Computed values

Within optB88-vdW+SOC, Ti2Co (I4/mmm) is found to have a net magnetic moment μ of 0.06 μ_B/atom.

Within r2SCAN meta-GGA, Ta3B4 (Immm) (+1.5% shear strain between [100] and [001]) is found to have a mean nearest-neighbour (NN) spacing of 2.060 Å, a minimum distance from B to its nearest neighbors of 1.800 Å and a longest B–X distance (X = first-shell neighbor) of 1.859 Å.

Within r2SCAN meta-GGA, CuBSSe (Cc) (at 12 GPa) is found to have a m_e* of 0.41 m_0.

SrAuZnAs2 (I-4m2) was studied in r2SCAN meta-GGA, where its ρ equals 7.602 g/cc, its mean nearest-neighbour (NN) spacing equals 2.772 Å, its lattice parameter along the a axis equals 4.133 Å, its lattice parameter c equals 12.78 Å and its Au-site bond length averaged over the 4 nearest neighbours equals 2.636 Å.

MnIr2Al4 (R-3m) was studied in HSE12s, where its near-Fermi-level density of states (DOS, window half-width ≈ 0.2 eV) equals 0.235 states/eV per atom, its spin polarization near E_F equals -35.55 % and its highest spin magnetic moment among all atomic sites equals 4.245 μ_B.

ZrCo5NiGe6 (Cmm2) (-1% biaxial strain in the (010) plane) was studied in r2SCAN meta-GGA, where its cell volume per atom equals 12.9 Å³ per atom.

ordered Cd0.6Hg0.4S (Imm2) (+1.5% biaxial strain in the (001) plane) was studied in GGA-PBEsol, where its cell volume per atom equals 25.3 Å³ per atom.

BaSrCuAsO (P-1) was studied in SevenNet-0+D3(BJ) (machine-learned potential), where its Debye characteristic temperature from elastic data equals 235.9 K.